Simulation summary

Q: What does DFT (r2SCAN) give for the (201) surface of Hf2ReB2 (P4/mbm)?
A: The surface energy γ is 3.11 J/m2.